DFT results

Task: estimate the GGA-PBEsol result for randomly placed Cu atoms on Ta sites in TaC (Fm-3m) (2.9 per 100 lattice sites, or 6% of the Ta sites).
Answer: minimum Cu–Cu nearest-neighbor distance 2.63 Å, shortest Cu–Ta distance 2.77 Å, shortest Cu–C distance 1.97 Å, minimum Ta–Ta nearest-neighbor distance 3.03 Å, shortest Ta–C distance 2.14 Å and minimum C–C nearest-neighbor distance 3.02 Å